First-principles data

Compound  Space group  Theory  Result  expt.
Pt5AlSn  P4/mmm  r²SCAN  number of electrons in occupied 5p states per Sn atom 2.7; EF-referenced center of mass of the occupied Sn 5p partial DOS -3.69 eV  -
CsMgCoH6  P312  r²SCAN  Mg quadrupolar coupling magnitude 14.5 MHz; highest NQR transition frequency for Mg 4.36 MHz; Vzz at the Co nucleus 1.99 ×10²¹ V/m²; quadrupole asymmetry parameter for cobalt 0.00; Co quadrupolar coupling magnitude 20.2 MHz; highest NQR transition frequency for Co 4.33 MHz  -
BaCd3Br8  R-3m  r²SCAN+rVV10 shifted to the HSE06 gap  direct optical absorption onset E_onset at 1 μm⁻¹ 3.87 eV; calculated onset energy in excess of the band gap Eg 0.15 eV; direct optical absorption onset E_onset at 10 μm⁻¹ 4.78 eV; α at 589 nm (direct transitions only) 0.00 per μm; theoretical maximum power conversion efficiency of a 0.5 μm thick solar cell from direct absorption 0.2 %  -
ZrTa2Fe3  P4/mmm  r²SCAN  μ0M 0.17 T; spin polarisation at the Fermi level -4 %  -
SrLaMn2O6 (half-doped LSMO)  I-42m  r²SCAN+U  unscreened intraband plasma energy 3.34 eV; lowest principal unscreened plasma frequency 3.07 eV; energy of the lowest plasmon mode 2.29 eV; width Δ(ħω) of the transparency band above the plasmon 0.00 eV; solar absorptance αs (opaque) 70 %; visible transmittance T_vis at a film thickness of 10 nm 75 %  -
Ra2Ag5AmS6  C2/m  r²SCAN  Am-projected spin moment magnitude from a calculation with spin-orbit coupling 5.69 μ_B; spin contribution to the total magnetic moment with SOC 5.84 μB per formula unit  -
NdTiGe  P4/nmm  r²SCAN  real part of the dielectric function at 633 nm 9.4; imaginary part of the dielectric function at 633 nm 17  -
Pd13In9  C2/m  r²SCAN  formation energy from the elements -0.59 eV per atom  -
Fr2MnCl5  I4mm  r²SCAN+U+rVV10 shifted to the HSE06 gap  n∞ 1.76; optical permittivity ε_opt 3.10; n(589 nm) 1.91; long-wavelength birefringence 0.132; Δn at 589 nm 0.207; direct optical absorption onset E_onset at 1 μm⁻¹ 2.32 eV  -
LaNiPdSnSb  P4/nmm  r²SCAN  hyperbolic window width 0.00 eV; average interband ε₂ between 800 and 2500 nm 24  -
NaTl2TiF6  I4/mmm  r²SCAN+U  valence band effective density of states Nv at room temperature 1.3e+21 cm^-3; ΔE to next VB (same spin) 2.94 eV  -
VW3P8  Cm  r²SCAN  volume scaling exponent of the magnetic moment 5.11; bulk modulus B 183 GPa  -
Ba3Pt8Ag  R3m  r²SCAN  Vzz at the Ag nucleus -1.48 ×10²¹ V/m²; quadrupole asymmetry parameter for silver 0.00  -
HfNiAl5  P4/mmm  r²SCAN  compression modulus 120 GPa  -
Mg4IrPd3  P4/mmm  r²SCAN  spectral reflectance R(λ) at 450 nm 60 %; spectral reflectance R(λ) at 550 nm 63 %; spectral reflectance R(λ) at 633 nm 67 %; spectral reflectance R(λ) at 650 nm 67 %  -
Na2CeUTe4  P2/m  r²SCAN+rVV10  effective mass of electrons at an angle of 18° to the crystallographic a axis 3.0 mₑ; b-axis electron effective mass 3.4 mₑ; me* at 18° from the ab-plane normal 4.4 mₑ  -
Na2PaPuS4  P2/m  r²SCAN  Pa-projected spin moment magnitude from a calculation with spin-orbit coupling 1.02 μ_B; Pu-projected spin moment magnitude from a calculation with spin-orbit coupling 4.75 μ_B; spin contribution to the total magnetic moment with SOC 6.77 μB per formula unit  -
NiS6F2  C2/m  r²SCAN+rVV10  highest spin moment in any atom-centred sphere 1.63 μ_B  -
Hf3V2Ge3  P63/mcm  r²SCAN  product of resistivity and electron mean free path along the least favourable axis 48.4 ×10⁻¹⁶ Ω m²  -
Fe2PdPt4Cu  P4mm  r²SCAN  mean atoms-in-molecules (AIM) charge on Fe 0.82 e; mean atoms-in-molecules (AIM) charge on Pd 0.09 e; mean atoms-in-molecules (AIM) charge on Pt -0.53 e; mean atoms-in-molecules (AIM) charge on Cu 0.39 e  -
Cs3BiCl6 (cesium hexachlorobismuthate(III))  C2/c  r²SCAN+rVV10  mean atoms-in-molecules (AIM) charge on Cs 0.87 e; mean atoms-in-molecules (AIM) charge on Bi 1.75 e; mean atoms-in-molecules (AIM) charge on Cl -0.73 e  -
Ca2Ni3Sn  R-3m  r²SCAN  shear modulus 36.8 GPa; Young's modulus E 96.9 GPa; Poisson's ratio ν 0.32; mass density 5.90 g/cm^3; bulk modulus B 87.6 GPa; elastic anisotropy (universal index) 0.60  -
Ti4CoNi3  Pmma  r²SCAN  number of electrons in occupied 3d states per Ti atom 2.9; EF-referenced center of mass of the occupied Ti 3d partial DOS -2.24 eV; number of electrons in occupied 3d states per Co atom 7.8; EF-referenced center of mass of the occupied Co 3d partial DOS -2.68 eV; number of electrons in occupied 3d states per Ni atom 8.8; EF-referenced center of mass of the occupied Ni 3d partial DOS -2.54 eV  -
Pt2Ag3  Pm  r²SCAN  product of resistivity and electron mean free path along the least favourable axis 19.0 ×10⁻¹⁶ Ω m²  -
LaFeO3 (lanthanum orthoferrite)  Imma  r²SCAN+U  average atomic basin volume of lanthanum from Bader analysis 17.6 Å3; average atomic basin volume of iron from Bader analysis 7.2 Å3; average atomic basin volume of oxygen from Bader analysis 12.0 Å3  -
double perovskite BYNO  -  r²SCAN  density-of-states mass of conduction electrons 5.3 mₑ; effective density of states for electrons at room temperature 3.1e+20 cm^-3; CB1–CB2 separation 0.00 eV; hole effective mass mh* 2.2 mₑ; density-of-states mass md* for holes 7.2 mₑ; valence band effective density of states Nv at room temperature 4.8e+20 cm^-3  -
ScMgPtCu  F-43m  r²SCAN  number of electrons in occupied 3d states per Sc atom 2.0; EF-referenced center of mass of the occupied Sc 3d partial DOS -2.49 eV; number of electrons in occupied 5d states per Pt atom 9.2; EF-referenced center of mass of the occupied Pt 5d partial DOS -3.64 eV; number of electrons in occupied 3d states per Cu atom 9.8; EF-referenced center of mass of the occupied Cu 3d partial DOS -3.14 eV  -
CaLa2S4  Pnma  HSE  calculated bandgap 2.62 eV  CaLa2S4 (Th3P4 type, I-43d): band gap 2.7 eV (powder)
Ba3PbRhO6  R-3c  HSE  calculated bandgap 0.00 eV  -
Cs3CdMn2Cl9  P-3m1  r²SCAN+U+rVV10  formation energy from the elements -1.92 eV per atom  -
Y2Pt5B  Cm  r²SCAN  elastic constant C46 -9.4 GPa  -
GaCrSbO6  P42nm  r²SCAN+U  mean atoms-in-molecules (AIM) charge on Ga 2.06 e; mean atoms-in-molecules (AIM) charge on Cr 2.14 e; mean atoms-in-molecules (AIM) charge on Sb 3.10 e; mean atoms-in-molecules (AIM) charge on O -1.22 e  -